Computed values

formula, symmetry, theory, result
Au8SnSb2, P-1, DFT-r2SCAN, Au 5d partial density of states at the Fermi level per eV per Au atom 0.10; Sn 5s partial density of states at the Fermi level per eV per Sn atom 0.093; Sn 5p partial density of states at the Fermi level per eV per Sn atom 0.51; Sb 5s partial density of states at the Fermi level per eV per Sb atom 0.047; Sb 5p partial density of states at the Fermi level per eV per Sb atom 0.56
Ti2VAlC, P4/mmm, DFT-r2SCAN, Ti 3d partial density of states at the Fermi level per eV per Ti atom 0.43; V 3d partial density of states at the Fermi level per eV per V atom 0.30; Al 3p partial density of states at the Fermi level per eV per Al atom 0.038; C 2p partial density of states at the Fermi level per eV per C atom 0.015
La3CuZn, Cmcm, DFT-r2SCAN, La 5d partial density of states at the Fermi level per eV per La atom 1.14; La 4f partial density of states at the Fermi level per eV per La atom 0.10; Cu 3d partial density of states at the Fermi level per eV per Cu atom 0.19; Zn 3d partial density of states at the Fermi level per eV per Zn atom 0.019
GaSnS3, P21, r²SCAN+rVV10, Ga 4s partial density of states at the Fermi level per eV per Ga atom 0.004; Ga 4p partial density of states at the Fermi level per eV per Ga atom 0.026; Sn 5s partial density of states at the Fermi level per eV per Sn atom 0.31; Sn 5p partial density of states at the Fermi level per eV per Sn atom 0.051; S 3p partial density of states at the Fermi level per eV per S atom 0.18
Sm9Ga4, I4/m, DFT-r2SCAN, Sm 5d partial density of states at the Fermi level per eV per Sm atom 0.84; Ga 4s partial density of states at the Fermi level per eV per Ga atom 0.019; Ga 4p partial density of states at the Fermi level per eV per Ga atom 0.30
Mg6IrIn2, P-62m, DFT-r2SCAN, Ir 5d partial density of states at the Fermi level per eV per Ir atom 0.22; In 5s partial density of states at the Fermi level per eV per In atom 0.058; In 5p partial density of states at the Fermi level per eV per In atom 0.59
Hf3TaC4, Cmmm, DFT-r2SCAN, Hf 5d partial density of states at the Fermi level per eV per Hf atom 0.17; Ta 5d partial density of states at the Fermi level per eV per Ta atom 0.29; C 2p partial density of states at the Fermi level per eV per C atom 0.14
ScRh6SiAs3, P-6m2, DFT-r2SCAN, Sc 3d partial density of states at the Fermi level per eV per Sc atom 0.49; Rh 4d partial density of states at the Fermi level per eV per Rh atom 0.62; Si 3p partial density of states at the Fermi level per eV per Si atom 0.18; As 4s partial density of states at the Fermi level per eV per As atom 0.036; As 4p partial density of states at the Fermi level per eV per As atom 0.26
Ta5Mo4Rh, P4/mmm, DFT-r2SCAN, Ta 5d partial density of states at the Fermi level per eV per Ta atom 0.33; Mo 4d partial density of states at the Fermi level per eV per Mo atom 0.55; Rh 4d partial density of states at the Fermi level per eV per Rh atom 0.52
Mg2Pd3Si, Cmmm, DFT-r2SCAN, Pd 4d partial density of states at the Fermi level per eV per Pd atom 0.21; Si 3p partial density of states at the Fermi level per eV per Si atom 0.41
GdCoB4, Pbam, DFT-r2SCAN, Gd 5d partial density of states at the Fermi level per eV per Gd atom 0.063; Gd 4f partial density of states at the Fermi level per eV per Gd atom 0.009; Co 3d partial density of states at the Fermi level per eV per Co atom 0.14; B 2p partial density of states at the Fermi level per eV per B atom 0.026
AgTi3Se6, R-3, DFT-r2SCAN, Ag 4d partial density of states at the Fermi level per eV per Ag atom 0.052; Ti 3d partial density of states at the Fermi level per eV per Ti atom 1.21; Se 4p partial density of states at the Fermi level per eV per Se atom 0.10
ScZrN, P3m1, DFT-r2SCAN, Sc 3d partial density of states at the Fermi level per eV per Sc atom 0.42; Zr 4d partial density of states at the Fermi level per eV per Zr atom 0.85; N 2p partial density of states at the Fermi level per eV per N atom 0.10
Ca2MgZn5, Cmcm, DFT-r2SCAN, Ca 3d partial density of states at the Fermi level per eV per Ca atom 0.73; Zn 3d partial density of states at the Fermi level per eV per Zn atom 0.006
CaMgAg2Al2, P-3m1, DFT-r2SCAN, Ca 3d partial density of states at the Fermi level per eV per Ca atom 0.49; Ag 4d partial density of states at the Fermi level per eV per Ag atom 0.053; Al 3p partial density of states at the Fermi level per eV per Al atom 0.61
Nb5Au2, I4/mmm, DFT-r2SCAN, Nb 4d partial density of states at the Fermi level per eV per Nb atom 1.01; Au 5d partial density of states at the Fermi level per eV per Au atom 0.14